Simulation summary

We ran MACE-MPA-0 (machine-learned potential) on strontium calcium mercury arsenide (SrCaHgAs2) (space group No. 36) and found that its volume is 27.2 Å³/atom.
When the Au-Cu compound Au5Cu (space group No. 65) is calculated with PET-OMat-S (machine-learned potential), the volume is 17.0 Å³/atom.
We ran HSE06 hybrid DFT on francium yttrium lutetium sulfide (Fr3Y2LuS6) (space group No. 12) and found that its volume is 29.5 Å³/atom.
We ran DFT (PBEsol) on niobium cobalt silicide (NbCoSi) (space group No. 216) and found that its volume is 14.4 Å³/atom.